DFT results

PBEsol on r2SCAN geometries run on F-modified a-InGaZnO4 (O → 2 F, 0.9 per nm²), initially bare, recoil ejection of F from the surface, kick along the outward normal to the F atom, which has 1 F-In and 1 F-Ga bonds to the surface and is outermost, 1.16 nm² cell at 0 K (remark: not checked against measurements; a learned potential made the glass) finished: unrelaxed removal energy of neutral F (all atoms fixed) = 5.90 eV
DFT (r2SCAN) run on initially bare Ge(100), with buckled dimers (p(2×2)), then modified (added F: 12.5 per nm²), recoil ejection of F from the surface, kick along the outward normal to the F atom, which has 1 F-Ge bond to the surface and is outermost, 1.28 nm² cell at 0 K (remark: this method missed its lab check on differences between elements' cohesive energies) finished: unrelaxed removal energy of neutral F (all atoms fixed) = 4.91 eV
DFT (r2SCAN) run on rearranged form of amorphous HfO2 with F, then modified (O replaced by 2 F: 3.3 per nm²), recoil ejection of HfF from the surface, HfF launched as a whole along the outward normal, its Hf having 6 bonds to surface F and lying 1.82 Å below the outermost atom, 1.19 nm² surface cell, T = 0 K (remark: not checked against measurements; a learned potential made the glass) finished: rigid separation energy of neutral HfF from the surface (no atoms relaxed) = 22.43 eV
DFT (r2SCAN) run on α-quartz SiO2(0001) with 9.7 geminal silanols per nm² after addition of 0.7 HF per nm², recoil ejection of SiF(OH) from the surface, SiF(OH) launched as a whole along the outward normal, its Si having 2 bonds to surface O and lying 3.17 Å below the outermost atom, 1.44 nm² surface cell, T = 0 K (remark: not checked against measurements) finished: rigid separation energy of neutral SiF(OH) from the surface (no atoms relaxed) = 11.14 eV
PBEsol on r2SCAN geometries run on Si3N4(0001) (β phase, NH2 coverage: 6.0 nm⁻², NH coverage: 6.0 nm⁻²), recoil ejection of N from the surface, N sitting 2.10 Å below the top atom, 3-fold coordinated to substrate Si, kicked straight out along the normal, lateral cell area 1.50 nm², 0 K (remark: not checked against measurements) finished: unrelaxed removal energy of neutral N (all atoms fixed) = 11.77 eV
RPBE on r2SCAN geometries run on initially clean TiN(100) in which N is replaced by 3 F, 2.8 per square nanometre, recoil ejection of TiF4 from the surface, outward kick normal to the surface on all of TiF4 including shared ligands, 1 Ti-N and 4 F-Ti bonds to the surface, Ti 0.20 Å below the highest atom, A = 0.71 nm², T = 0 K (remark: not checked against measurements) finished: rigid separation energy of neutral TiF4 from the surface (no atoms relaxed) = 6.15 eV
RPBE on r2SCAN geometries run on Si0.5Ge0.5(100) (2×1), H-capped on every dimer atom, with 19.6 nm⁻² of extra O added, recoil ejection of SiO from the surface, kick along the outward normal to the group SiO as a whole with ligands that it shared with its neighbours, which has 2 Si-O, 1 Si-Ge and 1 O-Si bonds to the surface and whose Si lies 4.75 Å below the highest atom, 1.22 nm² cell at 0 K (remark: not checked against measurements) finished: rigid separation energy of neutral SiO from the surface (no atoms relaxed) = 9.81 eV
DFT (r2SCAN) run on (111) surface of copper, initially bare, with 6.1 sulfur atoms added per square nanometer, recoil ejection of S from the surface, primary knock-on atom S in the topmost position, 3 S–Cu bonds to the slab, directed along the normal toward vacuum, 0.66 nm² cell, 0 K (remark: this method missed its lab check on differences between elements' cohesive energies) finished: unrelaxed removal energy of neutral S (all atoms fixed) = 4.32 eV